Task: estimate the SevenNet-l3i5 (machine-learned potential) result for hexagonal Mn₂NAs (No. 187).
Answer: single-crystal elastic constant C44 35.55 GPa, polycrystalline Poisson's ratio ν (Hill average) 0.446, longitudinal sound speed in the polycrystalline material 6.560 km s⁻¹, aggregate shear-wave velocity V_S 2.055 km s⁻¹ and Θ_D (elastic) 312.1 K

Task: estimate the r2SCAN result for monoclinic Rb₄Pd₃Ni₃S₈ (No. 5).
Answer: hole effective mass m_h* harmonically averaged over directions 2.588 mₑ

Q: What does PET-OMat-S (machine-learned potential) give for HfWN2 (P-6m2)?
A: The cell volume per atom is 11.0 Å^3/atom.

Task: estimate the PBE result for tetragonal Ir₅Sn₇ (No. 107).
Answer: cell volume per atom 20.5 Å^3/atom

Task: estimate the LDA result for trigonal Ag₅Cu₂Sn₅ (No. 156) (remark: doubtful: it includes the strain energy of another functional's geometry).
Answer: heat of formation 0.18 eV/atom

Task: estimate the rSCAN result for cubic GaB₃P₄ (No. 215).
Answer: effective mass of electrons 0.26 mₑ

Task: estimate the PET-OMAD-S (machine-learned potential) result for monoclinic Sc₅AlN₆ (No. 12) (-0.8% biaxial strain in the (001) plane).
Answer: strain energy per atom 2.019 meV atom⁻¹ and average in-plane stress (tensile positive) -3.811 GPa

Q: What does CHGNet 0.3.0+D3(BJ) (machine-learned potential) give for Sc3In2AlN6 (P3m1) (+1.5% biaxial strain in the (0001) plane)?
A: The cell volume per atom is 11.3 Å^3/atom.

Task: estimate the HSE06@PBE result for rhombohedral PbSnTe₂ (No. 166).
Answer: calculated band-gap energy 0.53 eV

Q: What does PBEsol give for orthorhombic Ba₂ScNbO₆ (No. 25)?
A: The heat of formation is -3.22 eV/atom.

Q: What does PET-MAD-S 1.6 (machine-learned potential) give for orthorhombic Sc₂InB₂N₅ (No. 71) (at 6 GPa)?
A: The cell volume per atom is 9.7 Å^3/atom.

Task: estimate the GFN1-xTB (tight binding) result for rutile TiO₂ (+3% uniaxial strain along [001], other dimensions held).
Answer: strain energy per atom 7.551 meV atom⁻¹ and uniaxial stress (+ tensile, − compressive) 8.293 GPa

Q: What does RPBE give for rock-salt ZrN (remark: without LO-TO splitting)?
A: The highest Γ-point phonon frequency is 464 cm-1.

Q: What does rev-vdW-DF2 give for trigonal W₂SSeTe₂ (No. 156) (-1.5% biaxial strain in the (0001) plane) (remark: without LO-TO splitting)?
A: The highest Γ-point phonon frequency is 389 cm-1.

Q: What does PBE give for orthorhombic ordered PbS₀.₅Se₀.₅ (No. 25) (remark: doubtful)?
A: The hole effective mass m_h* harmonically averaged over directions is 0.132 mₑ.

Q: What does MS2 give for rhombohedral TiNb₃Ru₈Al₄ (No. 166) (+1.2% biaxial strain in the (0001) plane)?
A: The calculated band-gap energy is 0.00 eV.

Q: What does BLYP give for L12 Pd₃Fe (No. 221) (remark: doubtful)?
A: The Fermi-surface average of v_F is 2.701 10⁵ m/s.

Q: What does PBEsol give for tetragonal TaAs (No. 109) (+1% biaxial strain in the (001) plane)?
A: The a is 3.467 Å, the unit-cell parameter c is 11.48 Å, the mass density is 12.32 g/cc, the average nearest-neighbor distance is 2.602 Å, the min. As–1NN distance is 2.602 Å and the distance from arsenic to the furthest atom in its first coordination sphere is 2.622 Å.
Experiment gives unstrained TaAs (body-centered tetragonal, I41md) a = 3.435, c = 11.641 Å.

Q: What does MACE-MPA-0 (machine-learned potential) give for rhombohedral Li₂TaSbO₆ (No. 148) (remark: without LO-TO splitting)?
A: The highest Γ-point phonon frequency is 813 cm-1.

Task: estimate the LDA result for rhombohedral GeSiCSn (No. 160).
Answer: heat of formation 0.22 eV/atom

Task: estimate the PBE result for Li2TaNbO6 (P4/m) (remark: doubtful).
Answer: hole effective mass m_h* harmonically averaged over directions 1.793 mₑ

Task: estimate the HSE06 result for WGe2SiO8 (P3m1).
Answer: calculated band-gap energy 0.00 eV

Q: What does PBE give for a sheet of NiF₂ (remark: doubtful)?
A: The E_vac − E_VBM is 7.17 eV.

Task: estimate the MACE-MPA-0 (machine-learned potential) result for Ti2BiAlO6 (P4/mmm) (at 5 GPa).
Answer: cell volume per atom 12.0 Å^3/atom